Calculated properties

compound	space group	system	functional	remark	result
(101) surface of α-cristobalite SiO<sub>2</sub> with 4.9 Q³ silanols/nm²	-	band of the twist of CH2 bonded to C and N (mixed with the wag of CH2 bonded to two C; the higher in wavenumber of 2 such; one mode per cell) at the reacting site after the step O-H* + SiMe3(NC4H8) → O-SiMe2(NC4H8)* + CH4, simulation cell of 1.6 nm²	GGA-PBEsol	such values missed their lab check in r2SCAN+rVV10; the product may have lower forms	harmonic vibrational frequency 1275 cm-1
gas-phase reaction W(CH<sub>3</sub>)<sub>6</sub> + HBr → W(CH<sub>3</sub>)<sub>5</sub>Br + CH<sub>4</sub>	-	-	CCSD(T)//ωB97X-D3(BJ)	the same calculation in ωB97M-V missed its lab check on transition metals' reaction enthalpies	ΔH<sub>rxn</sub> at 298 K -156.5 kJ mol⁻¹
otherwise bare AlSb(110)	-	reaction C2H5* → H* + C2H4(g) (β-hydride elimination; the group's β H atom goes to a surface Sb atom that is bonded to its site) at two bonded surface atoms (Al-C2H5 and bare Sb), surface supercell of 1.61 nm²	r2SCAN+rVV10	not checked against measurements	reaction energy ΔE<sub>r</sub> to the isolated products 2.09 eV; energy change of reaction up to the adsorbed products 1.35 eV; desorption energy of the gaseous product 0.74 eV
B-Nb<sub>2</sub>O<sub>5</sub>	C2/c	substitutional Bi on the Nb site (BiNb)	DD-RSH-CAM	this charge state isn't settled	nearest-neighbor Bi-O distance (charge state +2) 1.97 Å; bismuth displacement from the lattice site in the +2 charge state 0.23 Å
(0001) surface of α-Al<sub>2</sub>O<sub>3</sub>, hydroxylated with 15.3 bridging OH per nm²	-	reaction O-H* + Zr(OMe)4 → O-Zr(OMe)3* + MeOH (first ligand exchange), simulation cell of area 1.37 nm²	r2SCAN+rVV10	-	post-reaction HOMO level of the slab relative to E<sub>vac</sub> (any gaseous by-product removed) -5.97 eV; slab LUMO energy relative to vacuum after the reaction step (any gaseous product removed) -0.89 eV; outward dipole moment change Δμ per cell after the reaction step, relative to the surface before it, excluding any gas-phase product -0.44 e Å
anatase TiO<sub>2</sub>/HfO<sub>2</sub> (100) superlattice	-	3/1 superlattice, fully relaxed, space group P21/m, axes of the ideal anatase cell	DFT-LDA	not checked against measurements	a 3.780 Å; lattice parameter b 3.794 Å; unit-cell dimension c 9.788 Å; V<sub>f</sub>.u. 35.09 Å3; maximum absolute deviation of the lattice angles α, β, γ from 90° 0.9 degrees
the aqueous cleavage of the Si-N bond of Si(NH2)(OH)2-NHSiH3 (a cluster model of silicon nitride) by F⁻ with NH4⁺	-	3 further explicit waters, etchant at 1 mol/L, its parts already together, associative path	LC-ωPBE-D3(BJ)/SMD//B3LYP-D4	this method missed its lab check	Gibbs free energy of association of the separated reactants into the reactant complex at 25 °C 20.3 kJ mol⁻¹; relative Gibbs energy of TS1 (Si-F formation, 25 °C, separated reactants taken as zero) 44.7 kJ mol⁻¹; G(first intermediate, adduct) − G(separated reactants) at 25 °C 33.9 kJ mol⁻¹; Gibbs free energy change from the isolated reactants to the second transition state (hydrogen transfer) at 25 °C 44.7 kJ mol⁻¹; ΔG of the second intermediate vs. separated reactants (adduct, 25 °C) 22.9 kJ mol⁻¹; ΔG(TS3, Si–N cleavage + H transfer) vs. separated reactants at 25 °C 35.4 kJ mol⁻¹
N_O defect near the interface between amorphous Al<sub>2</sub>O<sub>3</sub> and the amorphous In<sub>3</sub>GaZn<sub>2</sub>O<sub>8</sub> beneath it	-	2.4 Å into the amorphous In3GaZn2O8 from interface 1, at a site bonded to 2 Ga + 1 Zn, Fermi level at the VBM of amorphous In3GaZn2O8, against N2 molecules and O2 molecules	HSE	one site in one model; not checked against measurements	formation energy for a defect charge of 0 4.59 eV; formation energy for a defect charge of -1 6.73 eV
MoC	P-6m2	Os diffusing by the vacancy mechanism, on the C sublattice, in a pair with one C vacancy	PBEsol on r2SCAN geometries	not checked against measurements; the host rearranges differently round the pair and the lone vacancy	E<sub>b</sub>(solute–vacancy), with E<sub>b</sub> > 0 for attraction 1.35 eV
wurtzite GaN	P63mc	Sc on Ga's site next to interstitial F, charge 0, spin 1/2, about Cs symmetry, nucleus: Sc with 1 F at 1.94 Å and 4 N at 2.04 to 2.46 Å, part of the defect, 3.12 Å from the atom with the most spin	PBEsol on HSE06 geometries	transition-metal guests' couplings missed their lab check; this charge is never the stable one	Fermi contact hyperfine coupling of ⁴⁵Sc -5.92 MHz; (A<sub>∥</sub> − a<sub>iso</sub>)/2 for the ⁴⁵Sc nucleus 0.69 MHz
beta-Ga2O3	C2/m	Mg on Ga's site next to Si on Ga's site, charge +1, spin 1/2, on the Ga site with 4 O at a mean 1.84 Å and the Ga site with 6 O at a mean 2.00 Å, about C1 symmetry, nucleus: Si with 4 O at 1.64 to 1.66 Å, part of the defect, 4.48 Å from the atom with the most spin	DD-PBE0 on HSE06 geometries	the isotropic part lacks core polarization	isotropic part of the ²⁹Si hyperfine tensor 0.02 MHz; A<sub>dip</sub>(²⁹Si) (A∥ = A<sub>iso</sub> + 2A_dip) -0.22 MHz
amorphous oxide with a metal composition of In:Ga:Zn = 4:1:1	-	O atom (bonded to 4 In; to 3 In without the defect; 3.51 Å from the defect) at interstitial H (charge -1; as a hydroxyl; nearest metals Zn at 2.5 Å, In at 2.5 Å, In at 2.7 Å, In at 2.8 Å and In at 3.0 Å)	LAK on r2SCAN geometries	such values missed their lab check; a learned potential made the glass; metals trap two of the electrons, and in HSE06 such forms are almost never as stable as charge +1; includes a lasting rearrangement of the glass	¹⁷O quadrupole coupling C_Q (eQV_zz/h) 3.10 MHz
gaseous MoH(CO)2	-	name: dicarbonylhydridomolybdenum	G0W0@ωB97X-D3(BJ)//ωB97X-D3(BJ)	not checked against measurements	binding energy of occupied level 7, counted from the highest, with levels of like energy grouped 15.0 eV; binding energy of occupied level 8, counted from the highest, with levels of like energy grouped 15.5 eV; binding energy of occupied level 9, counted from the highest, with levels of like energy grouped 17.8 eV; binding energy of occupied level 10, counted from the highest, with levels of like energy grouped 18.3 eV; binding energy of occupied level 11, counted from the highest, with levels of like energy grouped 33.5 eV
Al(CH<sub>3</sub>)ClI* → Al(CH<sub>3</sub>)I* + Cl* step on the (001) face of Al/Cu-terminated η2-CuAl, indexed with b < c < a	-	-	optB88-vdW//rev-vdW-DF2	the same calculation in rev-vdW-DF2 missed its lab check	activation energy from the adsorbed reactant 0.34 eV; apparent activation barrier, referenced to the gas-phase reactant -1.87 eV
interstitial Be in amorphous Ru<sub>50</sub>Zr<sub>50</sub>	-	starting positions at the largest voids, after relaxation, mean over sites	PBEsol on r2SCAN geometries	not checked against measurements; a learned potential made the glass; some hops end in hardly any well	E<sub>sol</sub> at the TS of the minimum-barrier hop (vs. bulk Be) 0.53 eV
bare Ru(0001)	-	O atom (bonded to C and Si, and to Ru of the surface; one of 2 alike) of intact adsorbed (3-aminopropyl)triethoxysilane, coverage 0.63 per nm²	r2SCAN+rVV10	-	d(O–C) 1.46 Å; d(O–Si) 1.65 Å; bond length between adsorbate O and surface Ru 2.32 Å; Δz above the uppermost heavy atom of the adsorbate-free surface 2.4 Å